Calculated properties

Task: estimate the DFT-HSE06 result for Al2Cs2P2S(010) surface in C2/m (5.9 Å slab).
Answer: computed minimum vertical band gap 2.104 eV